Simulation summary

## TaMoS3Se (space group Cm), Cl substituting for S (site 1 of 3), 1 in 18
rVV10 results
average DOS within approximately ±0.4 eV of the Fermi level: 0.484 states/eV per atom

## intermetallic Ir5In3 (space group Cmmm, orthorhombic), neutral Ir vacancy defect (Vac_Ir) (site 1 of 3), 32 atoms/cell
GGA-PBEsol results
average DOS within approximately ±0.4 eV of the Fermi level: 0.774 states/eV per atom